We ran r²SCAN+rVV10//rev-vdW-DF2 on the reaction AlH3(N(CH3)3)* → AlH3* + N(CH3)3* on Al-terminated RuAl(100) precovered with 5.6 Cl per nm² (lateral cell area: 1.07 nm²) (remark: the same calculation in rev-vdW-DF2 missed its lab check on clean surfaces' barriers; the search may have missed a lower arrangement of the layer; no saddle, and the path may rise further) and found that its top of the proposed energy profile, referenced to the adsorbed reactant is 1.47 eV and its Ea,app along the proposed path (gas-phase reactant as reference) is -2.07 eV.

When the band of the C-C stretch of CH bonded to two C (mixed with the bend of CH bonded to two C; the 3rd highest in wavenumber of 3 such; one mode per cell) at the reacting site after the step Si-H* + CoCp2 → Si-C5H5* + CoH(C5H5) on Si(100)-(2×1):H with one H bonded to each Si of every dimer (A_cell = 1.2 nm²) is calculated with DFT-PBEsol (remark: not checked against measurements; the product may have lower forms; rough, from few k-points), the infrared band strength per cell, summed over the two in-plane axes is 13 km/mol.

We ran r²SCAN+rVV10 on the reaction Si-Si + NH3 → Si-NH2 + H-Si of one molecule with one Si-Si bond in silicon-rich hydrogenated amorphous silicon nitride (SiN:H) with 13% H (modelled as Si52N56H16) (at one 2.6 Å bond picked for a low transition state, with the attacked Si bonded to 2 N and 2 Si, and the leaving Si to 1 N and 3 Si at angles of 109°, 112° and 126° to the bond) (remark: this method missed its lab check on reaction energies; the glass is a bond-switching model) and found that its ΔG_rxn (25 °C, each gas at 1 bar) is -0.11 eV, its ΔG_rxn (400 °C, each gas at 1 bar) is 0.53 eV and its ΔG_rxn (900 °C, each gas at 1 bar) is 1.33 eV.

We ran r²SCAN+rVV10 on the etch step *NbCl3 + *Cl → NbCl4(g) (the Nb is an adatom, and takes Cl from the terrace) on Nb(110) with a terrace Cl density of 3.3 per nm² (A = 1.23 nm² per surface cell) (remark: the saddle may be that of another motion) and found that its Bader charge of the reacting Nb at the TS is 0.56 e and its Bader charge of the reacting Cl at the TS is -0.72 e.

When a N(i) center in zinc-blende gallium monoarsenide (lowest-energy configuration for each charge state) is calculated with DD-r²SCAN, the E(-/0) - E_VBM is 0.94 eV, the dε(0/-1)/dP, referenced to the VBM is -3 meV/GPa and the pressure dependence of the (0/-1) level depth below EC, d(EC − ET)/dP is 116 meV/GPa.

We ran optB88-vdW on rev-vdW-DF2 geometries on an ordered monolayer of the phosphonic acid C12H11O3P (R-PO(OH)2 → RPO3H* + ½ H2, R = biphenyl-4-yl) on clean Ir(111) (2-molecule cell, 5.24 molecules/nm²) (remark: not checked against measurements; noisy by about 0.05 eV) and found that its WF of the uncoated surface is 5.77 eV.

We ran PBE0-D3(BJ)/SMD//B3LYP-D4 on Si–C bond cleavage in the SiC or SiCO cluster model Si(OH)3-CH2SiH3 by HF in aqueous solution (3 further explicit waters, etchant at 1 mol/L, a second alternative to the lowest path found, direct path with no adduct) (remark: this method missed its lab check) and found that its free energy of activation ΔG_act (25 °C, max. rise from reactants or any prior minimum) is 165.0 kJ/mol.

We ran CCSD(T)//ωB97X-D3(BJ) on the gas-phase proton-transfer reaction Ta(CH3)3Cl2 + HBr → Ta(CH3)3BrCl + HCl (remark: the same calculation in ωB97M-V missed its lab check on transition metals' reaction enthalpies) and found that its ΔrH(298 K) is 1.0 kJ/mol.

We ran ωB97X-D3(BJ) on the post-reaction complex of the gas-phase protolysis Si(NH2)3(OCH3) + NH3 → Si(NH2)4 + CH3OH (2S+1 = 1) and found that its H-O bond distance (bond that forms during the reaction) is 0.98 angstrom and its Mayer bond order of the H–O bond formed in the reaction is 0.94.

We ran DFT-r2SCAN on a Si dangling bond with three Si back-bonds in the near-interface region of Si(001) covered by Al2O3 (0.5 Å into the Si from interface 2, the lower (001) face of Si against Al2O3, total charge 0, reaction: among the atoms of Si-Cl + H2O, a step that breaks Si-Cl, Al-O and O-H and forms Si-O, Al-Cl and O-H) (remark: one path at one site in one model; a more direct path may be much lower; the products have a lower arrangement; only H's modes are counted, with one too many at the saddle; not checked against measurements) and found that its zero-point energy correction to the forward activation energy, with hydrogen is -0.005 eV, its ZPE correction to the forward barrier (D) is -0.004 eV, its zero-point energy correction to the reverse barrier for hydrogen is 0.014 eV, its zero-point contribution to the barrier of the back reaction with deuterium is 0.010 eV, its reaction-energy shift from zero-point motion for ¹H is -0.019 eV and its ΔE_ZPE (reaction, D) is -0.013 eV.

We ran r²SCAN+rVV10 on a 5-layer stack of InSe in AbbA CaaC AbbA BccB CaaC stacking (site order: bottom to top, uppercase = anion) and found that its interlayer spacing between layers 1 and 2 from the bottom (nearest atomic planes) is 3.123 angstrom, its interlayer spacing between layers 2 and 3 from the bottom (nearest atomic planes) is 3.111 angstrom, its interlayer spacing between layers 3 and 4 from the bottom (nearest atomic planes) is 3.111 angstrom and its interlayer spacing between layers 4 and 5 from the bottom (nearest atomic planes) is 3.121 angstrom.

We ran r²SCAN+rVV10//rev-vdW-DF2 on ZrF4 adsorbed on Al-terminated D023-ZrAl3(110) (remark: the same calculation in rev-vdW-DF2 missed its lab check on binding energies) and found that its Gibbs adsorption energy within the harmonic approximation at 200 °C and 10 Pa is -1.20 eV, its Gibbs adsorption energy within the harmonic approximation at 300 °C and 10 Pa is -0.93 eV and its Gibbs adsorption energy within the harmonic approximation at 400 °C and 10 Pa is -0.65 eV.

When Mg diffusion by exchange with a vacancy in titanium disilicide (TiSi2) (Cmcm) (replacing silicon, paired with a silicon vacancy, with a < c < b) is calculated with optB86b-vdW on r²SCAN geometries (remark: not checked against measurements), the Eb(solute–vacancy), with Eb > 0 for attraction is 0.05 eV.

When a surface Ge atom (bonded to H and 2 Ge, and to C of the adsorbate; 0.1 Å above the adsorbate-free surface's top heavy atom) beside reacted GaMe3 (split into C2H6Ga (on Ge) and CH3 (on Ge)) on Ge(100)-(2×1):H with H–Ge–Ge–H dimers (adsorption density 0.78 nm⁻²) is calculated with r²SCAN on r²SCAN+rVV10 geometries (remark: other products may be lower), the Ge Bader charge (ground state) is 0.67 e and the Bader atomic charge q(Ge) in the core-hole final state, hole charge counted is 0.44 e.

When an ordered monolayer of the carboxylic acid C12H24O2 (R-COOH → RCOO* + H*, R = undecyl, H* on a surface anion) on pristine (110) surface of rutile SnO2 is calculated with BEEF-vdW on rev-vdW-DF2 geometries (remark: not checked against measurements; sensitive to the slab's thickness; a small difference, which magnifies errors; at one density or more, not every molecule is bonded to the surface; at one density or more, protons moved, so the layer isn't quite the equation's product), the reaction energy ΔEr per molecule inserted into the monolayer (from 3.11 to 4.66 molecules/nm², negative if downhill) is -1.5 eV.

When a single interstitial Ir atom in a-Sc2O3 (charge state -1, EF at midgap, averaged over the lowest-energy site of each cell) is calculated with PBEsol on r²SCAN geometries (remark: not checked against measurements; a learned potential made the glass), the insertion energy relative to bulk Ir is 3.76 eV and the E_sol vs. isolated Ir atom is -4.62 eV.

We ran PBEsol on HSE06 geometries on the V(O)–F(O) center in hafnon (hafnium(IV) silicate) (charge 0, spin 1/2, about Cs symmetry, nucleus: Hf with 1 F at 2.06 Å and 7 O at 2.07 to 2.29 Å, 4.36 Å from the atom with the most spin) (remark: hardly checked against measurements for such a metal; this charge is never the stable one; the orbital term is left out, and may be large; the isotropic part lacks core polarization) and found that its Hf-177 isotropic HFCC is 19.1 MHz and its ¹⁷⁷Hf anisotropic hyperfine parameter b (A∥ = a + 2b) is 1.19 MHz.

We ran DFT-r2SCAN on a Li(La) center in rhombohedral lanthanum aluminium oxide (R-3c) and found that its closest lithium–oxygen distance, charge state 0 is 2.11 angstrom, its Li displacement from the ideal lattice site, charge state 0 is 0.52 angstrom, its closest lithium–oxygen distance, charge state -1 is 2.10 angstrom, its Li displacement from the ideal lattice site, charge state -1 is 0.77 angstrom, its closest lithium–oxygen distance, charge state -2 is 2.15 angstrom and its Li displacement from the ideal lattice site, charge state -2 is 0.56 angstrom.

We ran r²SCAN+rVV10 on one Pb atom on free-standing pristine monolayer 1T-PtS2 (at the transition state for passing through) and found that its distance from the sheet's mid-plane is 1.37 angstrom, its atoms-in-molecules (AIM) charge on Pb is 0.96 e, its Hirshfeld magnetic moment of Pb is 0.00 μ_B, its spin moment of the whole cell (N↑ − N↓) is 0.0 μ_B, its r_min(Pb–S) is 2.43 angstrom and its r_min(Pb–Pt) is 2.64 angstrom.

When the Ti(Al)–Hf(Al) center in wurtzite aluminium nitride (P63mc) (lowest-energy configuration for each charge state) is calculated with DFT-r2SCAN (remark: its two charges lie on unlike sites or axes; not checked against measurements), the E(0/+) - E_VBM is 3.54 eV, the dε(+1/0)/dP, referenced to the VBM is 11 meV/GPa and the pressure dependence of the (+1/0) level depth below EC, d(EC − ET)/dP is 32 meV/GPa.

When (0001)-oriented wurtzite Al0.67Sc0.33N between shorted (110)-oriented molybdenum electrodes (8 cation planes thick, ordered alloy with zigzag chains of the rarer cation, bcc Mo strained to fit the film, abrupt single-domain model, with Al in place of all the outermost cations at its top interface, polarized away from the top interface, at the interface that the polarization points toward) is calculated with r²SCAN+rVV10 (remark: not checked against measurements), the film–electrode spacing, measured from the outermost cations to the first electrode plane is 2.59 angstrom, the corrugation of the electrode plane nearest the film is 0.45 angstrom, the net Bader charge on the half of the electrode adjacent to the interface is -3.21 e/nm², the mean Bader charge q_Bader of the film's outermost N is -2.21 e and the Δz_max of the film's N beyond its outermost cations is -0.31 angstrom.

When Pt at the coincidence interface of Ru(0001) with bcc Ta(110) (one solute atom per 0.76 nm², matched at 6:5 surface cells, rotated by 19.5°, Ta strained by 0.2% and -1.8%) is calculated with DFT-r2SCAN (remark: not checked against measurements; an idealized interface, with no sites tried inside the Ta; the conductor would break within itself first), the E_seg,FS (solute, bulk Ru substitutional site to Ru fracture surface, negative if bound) is -0.71 eV.

When the recoil ejection of O from the surface of rearranged form of amorphous HfO2 with F (kick along the outward normal to the O atom, which has 3 O-Hf bonds to the surface and lies 3.15 Å below the highest atom, 1.19 nm² cell at 0 K) is calculated with r²SCAN+rVV10 on r²SCAN geometries (remark: not checked against measurements; a learned potential made the glass), the unrelaxed removal energy of neutral O (all atoms fixed) is 9.72 eV.

We ran RPBE on r²SCAN+rVV10 geometries on a (001)-oriented SrRuO3/P4mm-PbTiO3/SrRuO3 heterostructure with RuO2-terminated electrodes under short-circuit boundary conditions (17 cation planes thick, ending in PbO, cubic perovskite SrRuO3 strained to fit the film, abrupt single-domain model, with La in place of all the outermost cations at its top interface, polarized away from the top interface, reached by spontaneous reversal from the opposite polarity) (remark: the same calculation in HSE06 missed its lab check; sensitive to spin; carriers spilled into the film in r2SCAN+rVV10, so barriers and fields reflect a pinned band edge, not the interface) and found that its n-type SBH (polarization away from the interface) is 0.58 eV, its Schottky barrier for electrons ΦBn (P toward the contact) is -0.13 eV, its p-type SBH (polarization away from the interface) is 1.17 eV and its hole barrier height for polarization directed toward the interface is 1.88 eV.